* BAl3P3Sb (P3m1): hybrid DFT (HSE06) calculated Eg 0.00 eV
* LiYSe2 (R-3m): hybrid DFT (HSE06) calculated Eg^dir 3.618 eV
* Nb2Co5Rh (I4/mmm): PET-OMat-S (machine-learned potential) cell volume per atom 12.6 Å³ per atom
* Ag2GaBS4 (I-4): PET-OMAD-S (machine-learned potential) cell volume per atom 18.3 Å³ per atom
* CaZn3SeTe3 (R3m), ε_biax = +1.6% in the (0001) plane, all other strains zero: r2SCAN+D3(BJ)-ATM mean electronic dielectric constant ε∞ 6.567, polarization-averaged long-wavelength refractive index 2.563
* KRb3Mg4Bi4 (I4mm): SCAN electron band mass 0.07 m_e
* CaNiSn3 (I4mm): DFT (LDA) electronic density of states near the Fermi level (within about 0.2 eV) 0.316 states/eV per atom
* MgCd4S5 (I-4): hybrid DFT (HSE06) heat of formation -0.94 eV per atom
* L10 IrMn, +0.75% [001] uniaxial strain: DFT (r2SCAN) mean lateral strain ε_lat -0.252 %
* Al3AsSb2 (P-4m2): OFR2 electron band mass 0.19 m_e
* MgPt2Ga (P4/mmm): DFT (r2SCAN) (remark: doubtful) average Fermi velocity 10.64 10⁵ m/s
* Li2Ba2PAs (P-6m2): DFT (PBEsol) elastic constant C13 25.33 GPa, elastic constant C33 63.23 GPa, elastic constant C44 32.16 GPa, polycrystalline Poisson's ratio ν (Hill average) 0.207, longitudinal sound velocity vl (polycrystalline) 4.354 km s⁻¹, polycrystalline transverse sound velocity 2.647 km s⁻¹